Simulation summary

N on O's site in amorphous In-Zn oxide (In:Zn = 1:2), at an O site originally bonded to Zn at 1.92 Å, Zn at 1.99 Å, Zn at 2.06 Å, In at 2.28 Å by DD-PBE0 (remark: a learned potential made the glass; not checked against measurements, and a related check on crystals missed; one site in one model) -> reaction energy of filling the O vacancy (negative if favourable) (from ½N2, charge 0 when empty and -1 when filled, Fermi level at the conduction band minimum) 0.45 eV, reaction energy of filling the O vacancy (negative if favourable) (from ½N2, charge +2 when empty and -1 when filled, Fermi level at the conduction band minimum) 0.26 eV